Calculated properties

r2SCAN predicts that the (11-20) face of Si<sub>3</sub>GeSn<sub>2</sub> in P3m1 (H-capped slab of thickness 4.1 Å) has a surface formation energy with respect to the bulk and H<sub>2</sub> molecules of 0.101 J/m². PBE gives the (110) face of zinc-blende Si<sub>0.5</sub>Ge<sub>0.5</sub> (H-capped slab of thickness 3.9 Å) a surface formation energy with respect to the bulk and H<sub>2</sub> molecules of 0.217 J/m². PET-OMat-S (machine-learned potential) gives the (100) face of ordered Ge<sub>0.8</sub>Si<sub>0.2</sub> in C2/m (H-capped slab of thickness 5.8 Å) a surface formation energy with respect to the bulk and H<sub>2</sub> molecules of 0.292 J/m². PBEsol gives the (11-20) face of ordered Sn<sub>0.5</sub>Ge<sub>0.5</sub> in P3m1 (H-capped slab of thickness 8.6 Å) a surface formation energy with respect to the bulk and H<sub>2</sub> molecules of 0.317 J/m². WC gives the (10-10) face of 4H-SiC (H-capped slab of thickness 8.1 Å) (remark: doubtful: it includes the strain energy of another functional's geometry) a surface formation energy with respect to the bulk and H<sub>2</sub> molecules of -0.044 J/m². LDA gives the (11-20) face of ordered Sn<sub>0.25</sub>Si<sub>0.25</sub>Ge<sub>0.5</sub> in R3m (H-capped slab of thickness 8.4 Å) (remark: doubtful: it includes the strain energy of another functional's geometry) a surface formation energy with respect to the bulk and H<sub>2</sub> molecules of 0.204 J/m². PBE predicts that the (111) face of diamond (C) (H-capped slab of thickness 4.1 Å) has a surface formation energy with respect to the bulk and H<sub>2</sub> molecules of -0.963 J/m². PBE gives the (100) face of tin silicide (SnSi<sub>2</sub>) in I-4m2 (H-capped slab of thickness 4.1 Å) a surface formation energy with respect to the bulk and H<sub>2</sub> molecules of 0.202 J/m². PBE predicts that the (11-20) face of ordered Sn<sub>0.25</sub>Si<sub>0.75</sub> in R3m (H-capped slab of thickness 6.1 Å) has a surface formation energy with respect to the bulk and H<sub>2</sub> molecules of 0.113 J/m². LDA predicts that the (11-20) face of SnSi<sub>2</sub>Ge<sub>3</sub> in P3m1 (H-capped slab of thickness 6.1 Å) (remark: doubtful: it includes the strain energy of another functional's geometry) has a surface formation energy with respect to the bulk and H<sub>2</sub> molecules of 0.066 J/m². LDA gives the (11-20) surface of GeSi2 in P3m1 (7.8 Å film, hydrogen-capped) (remark: doubtful: it includes the strain energy of another functional's geometry) a surface formation energy with respect to the bulk and H<sub>2</sub> molecules of 0.150 J/m². PET-OMat-S (machine-learned potential) predicts that the (110) surface of Ge3Sn in C2/m (4.0 Å film, hydrogen-capped) has a surface formation energy with respect to the bulk and H<sub>2</sub> molecules of 0.336 J/m².